Simulation summary

r2SCAN run on intermetallic Fe₃Co₄Rh (P4/mmm, tetragonal) finished: mean Bader charge (Fe) = 0.32 e, mean Bader charge (Co) = -0.08 e, mean Bader charge (Rh) = -0.64 e
r2SCAN+rVV10 run on Cs₂HfS₂Se (Cmcm, orthorhombic) finished: mean Bader charge (Cs) = 0.81 e, mean Bader charge (Hf) = 2.12 e, mean Bader charge (Se) = -1.22 e, mean Bader charge (S) = -1.26 e
r2SCAN+rVV10 run on LiIn2PaSe4 (P2/m) finished: mean Bader charge (Li) = 0.90 e, mean Bader charge (In) = 0.64 e, mean Bader charge (Pa) = 2.10 e, mean Bader charge (Se) = -1.07 e
r2SCAN run on gold iridium sulfide AuIrS₂ (C2/c, monoclinic) finished: mean Bader charge (Au) = 0.17 e, mean Bader charge (Ir) = 0.62 e, mean Bader charge (S) = -0.39 e
r2SCAN+rVV10 run on rubidium magnesium tin chloride Rb₃Mg₂SnCl₉ (P3̄m1, trigonal) finished: mean Bader charge (Rb) = 0.89 e, mean Bader charge (Mg) = 1.74 e, mean Bader charge (Sn) = 1.38 e, mean Bader charge (Cl) = -0.84 e
r2SCAN run on intermetallic Y₃AuSn₃ (C2/m, monoclinic) finished: mean Bader charge (Y) = 1.58 e, mean Bader charge (Au) = -1.43 e, mean Bader charge (Sn) = -1.11 e
r2SCAN+U run on barium samarium manganese oxide Ba₅Sm₈Mn₄O₂₁ (I4/m, tetragonal) finished: mean Bader charge (Ba) = 1.53 e, mean Bader charge (Sm) = 2.12 e, mean Bader charge (Mn) = 1.41 e, mean Bader charge (O) = -1.44 e
r2SCAN run on rubidium sodium iridium oxide Rb₂NaIrO₆ (Fm3̄m, cubic) finished: mean Bader charge (Rb) = 0.89 e, mean Bader charge (Na) = 0.89 e, mean Bader charge (Ir) = 2.75 e, mean Bader charge (O) = -0.90 e
r2SCAN run on Pd4Ag4Au5 (I4/m) finished: mean Bader charge (Pd) = -0.04 e, mean Bader charge (Ag) = 0.23 e, mean Bader charge (Au) = -0.15 e
r2SCAN run on La4PdGa (C2/c) finished: mean Bader charge (La) = 0.76 e, mean Bader charge (Pd) = -1.38 e, mean Bader charge (Ga) = -1.66 e
r2SCAN run on Ir2SnP (P21/c) finished: mean Bader charge (Ir) = -0.52 e, mean Bader charge (Sn) = 0.85 e, mean Bader charge (P) = 0.20 e
r2SCAN run on cobalt rhodium antimonide Co₃RhSb₄ (P2/m, monoclinic) finished: mean Bader charge (Co) = -0.12 e, mean Bader charge (Rh) = -0.58 e, mean Bader charge (Sb) = 0.23 e
r2SCAN run on calcium molybdenum nitride CaMoN₃ (C2/m, monoclinic) finished: mean Bader charge (Ca) = 1.55 e, mean Bader charge (Mo) = 2.22 e, mean Bader charge (N) = -1.26 e
r2SCAN run on Br₂CuLi₄N (Immm, orthorhombic) finished: mean Bader charge (Li) = 0.89 e, mean Bader charge (Cu) = 0.23 e, mean Bader charge (N) = -1.91 e, mean Bader charge (Br) = -0.93 e
r2SCAN+rVV10 run on cesium barium chloride CsBa₂Cl₅ (P2₁/c, monoclinic) finished: mean Bader charge (Cs) = 0.86 e, mean Bader charge (Ba) = 1.61 e, mean Bader charge (Cl) = -0.81 e
r2SCAN+U run on In2UBr2Cl4 (C2/m) finished: mean Bader charge (In) = 0.81 e, mean Bader charge (U) = 2.36 e, mean Bader charge (Br) = -0.64 e, mean Bader charge (Cl) = -0.68 e
r2SCAN+rVV10 run on C₁₆H₁₀ClNO₂ (P1̄, triclinic) finished: mean Bader charge (C) = 0.17 e, mean Bader charge (H) = 0.12 e, mean Bader charge (O) = -1.20 e, mean Bader charge (N) = -1.36 e, mean Bader charge (Cl) = -0.24 e
r2SCAN run on intermetallic Sr₆Ag₃Zn (P2₁/m, monoclinic) finished: mean Bader charge (Sr) = 1.14 e, mean Bader charge (Ag) = -1.74 e, mean Bader charge (Zn) = -1.60 e
r2SCAN+rVV10 run on strontium calcium telluride Sr₅Ca₃Te₈ (R3̄m, rhombohedral) finished: mean Bader charge (Sr) = 1.48 e, mean Bader charge (Ca) = 1.49 e, mean Bader charge (Te) = -1.48 e
r2SCAN run on rubidium hydride RbH₅ (C2/m, monoclinic) finished: mean Bader charge (Rb) = 0.84 e, mean Bader charge (H) = -0.17 e
r2SCAN run on CsO₆Po₂ (Fd3̄m, cubic) finished: mean Bader charge (Cs) = 0.92 e, mean Bader charge (Po) = 2.91 e, mean Bader charge (O) = -1.12 e
r2SCAN+rVV10 run on francium protactinium chloride Fr₂PaCl₆ (P3̄m1, trigonal) finished: mean Bader charge (Fr) = 0.89 e, mean Bader charge (Pa) = 2.48 e, mean Bader charge (Cl) = -0.71 e
r2SCAN run on PrO (Fm-3m) finished: mean Bader charge (Pr) = 1.53 e, mean Bader charge (O) = -1.53 e
r2SCAN run on Hf2Ni2Ir2ZnAl (P-4m2) finished: mean Bader charge (Hf) = 1.71 e, mean Bader charge (Ni) = -0.54 e, mean Bader charge (Ir) = -2.22 e, mean Bader charge (Zn) = 0.28 e, mean Bader charge (Al) = 1.82 e
r2SCAN run on barium zinc aluminum germanide Ba₂ZnAl₄Ge₃ (P4̄m2, tetragonal) finished: mean Bader charge (Ba) = 1.20 e, mean Bader charge (Zn) = -0.85 e, mean Bader charge (Al) = 1.03 e, mean Bader charge (Ge) = -1.88 e
r2SCAN+rVV10 run on cesium platinum neptunium sulfide Cs₂Pt₃NpS₆ (Fmmm, orthorhombic) finished: mean Bader charge (Cs) = 0.83 e, mean Bader charge (Pt) = 0.17 e, mean Bader charge (Np) = 1.98 e, mean Bader charge (S) = -0.69 e
r2SCAN run on calcium platinum silicide CaPtSi₂ (Cmcm, orthorhombic) finished: mean Bader charge (Ca) = 1.41 e, mean Bader charge (Pt) = -2.07 e, mean Bader charge (Si) = 0.33 e
r2SCAN run on intermetallic TiCuGa (Imma, orthorhombic) finished: mean Bader charge (Ti) = 1.17 e, mean Bader charge (Cu) = -0.65 e, mean Bader charge (Ga) = -0.51 e
r2SCAN run on intermetallic Zr₂Ni₂Ga (Immm, orthorhombic) finished: mean Bader charge (Zr) = 1.42 e, mean Bader charge (Ni) = -1.16 e, mean Bader charge (Ga) = -0.54 e
r2SCAN+rVV10 run on BrCl₂K₇O₂ (I4/mmm, tetragonal) finished: mean Bader charge (K) = 0.80 e, mean Bader charge (O) = -1.52 e, mean Bader charge (Br) = -0.85 e, mean Bader charge (Cl) = -0.88 e
r2SCAN run on AsGeLa₂Pt₂ (P6̄m2, hexagonal) finished: mean Bader charge (La) = 1.69 e, mean Bader charge (Pt) = -1.17 e, mean Bader charge (Ge) = -0.39 e, mean Bader charge (As) = -0.65 e
r2SCAN+rVV10 run on mercury indium telluride HgIn₆Te₄ (P1̄, triclinic) finished: mean Bader charge (Hg) = -0.28 e, mean Bader charge (In) = 0.52 e, mean Bader charge (Te) = -0.72 e